Crystal	System	Method	Remark	Result
TiN(100) (clean surface)	reaction [C4H3S]* + Mo(CO)6 → [C4H3S]Mo(CO)5* + CO at a full inhibitor layer of thiophene (bound by thiophene → C4H3S* + ½ H2; 3.9 per nm²), 1.78 nm² periodic slab model	r²SCAN+rVV10	not checked against measurements; other bonds change too	E(adsorbed products) − E(separated reactants) 0.62 eV; reaction energy to the fully separated products, referenced to the separated reactants 0.47 eV
amorphous Al₂O₃ surface bearing 7.2 OH groups per nm²	reaction O-[C8H11O2Si]* + MoO2Cl2 → O-MoO2Cl* + [C8H11O2Si]Cl at a full inhibitor layer of trimethoxy(phenyl)silane (bound by SiPh(OMe)3 + H* → SiC8H11O2* + CH4O; 1.8 per nm²), less one molecule per cell,, 1.11 nm² periodic slab model	r²SCAN+rVV10	not checked against measurements; one patch of a glass that a learned potential made; the slab has a lower form	E(adsorbed products) − E(separated reactants) -0.55 eV
Si(100)-(2×1), with one H on each dimer atom, carrying the product of Si-H* + Ru(tmm)(CO)3 → Si-Ru(CO)3(tmm·H)*	reaction Ru(CO)3(tmm·H)* + H2 → Ru(CO)2(tmm·H)(H2)* + CO, 1.18 nm² cell	r²SCAN+rVV10	not checked against measurements; the precursor's own reaction is doubtful	reaction energy to the fully separated products, referenced to the separated reactants 1.12 eV
clean (111) surface of copper	reaction Ru(EtCp)2 → C14H17Ru* + H* (by C-H scission; Ru(EtCp)2 = bis(ethylcyclopentadienyl)ruthenium) at a full inhibitor layer of 1,2,4-triazole (bound by triazole → C2H2N3* + ½ H2; 5.4 per nm²), 1.48 nm² periodic slab model	rev-vdW-DF2//r²SCAN+rVV10	not checked against measurements; the inhibitors move aside, over an unknown barrier	E(adsorbed products) − E(separated reactants) 0.72 eV
amorphous MoO3 with 4.1 OH per nm² (a model of molybdenum's native oxide), carrying the product of Ru(dmbd)(CO)3 → Ru(dmbd)(CO)2* + CO	reaction Ru(dmbd)(CO)2* + H2 → Ru(dmbd)(CO)2(H2) (which leaves the surface), 1.46 nm² cell	r²SCAN+rVV10	not checked against measurements; a structure isn't fully relaxed; its electronic state is in doubt; one patch of a glass that a learned potential made; the precursor's own reaction is doubtful	E(adsorbed products) − E(separated reactants) 0.18 eV; desorption energy E_des of the gas-phase product 1.11 eV
amorphous SiO₂ (4.1 OH per nm²) after chemisorption of cyclopentadienylcobalt dicarbonyl as O-Co(CO)₂* at O-H* sites with release of CpH	reaction Co(CO)2* + H2 → CoH(CO)2* + H* (with that H on an atom that held the fragment), 1.45 nm² periodic slab model	r²SCAN+rVV10	not checked against measurements; one patch of a glass that a learned potential made; other bonds change too; the precursor's own reaction is doubtful; the slab has a lower form	E(adsorbed products) − E(separated reactants) 0.19 eV
HfO₂ (amorphous, 6.7 surface F per nm²)	reaction [C2H6N]* + MoO2Cl2 → Cl* + [C2H6N]MoO2Cl at a full inhibitor layer of (dimethylamino)trimethylsilane (bound by SiMe3(NMe2) + F* → C2H6N* + SiC3H9F; 2.5 per nm²), 1.19 nm² periodic slab model	ωB97M-V//r²SCAN+rVV10	not checked against measurements; one patch of a glass that a learned potential made; the slab has a lower form	E(adsorbed products) − E(separated reactants) -0.32 eV; reaction energy to the fully separated products, referenced to the separated reactants -0.54 eV
clean (110) surface of molybdenum	reaction MoO2Cl2 → MoO2Cl2* (between the inhibitors) at a full inhibitor layer of CF3C2H4SH (bound by CF3C2H4SH → C3H4SF3* + ½ H2; 5.9 per nm²), less one molecule per cell,, 1.54 nm² periodic slab model	optB88-vdW//r²SCAN+rVV10	not checked against measurements; the reference layer relaxed to a lower form	E(adsorbed products) − E(separated reactants) -2.59 eV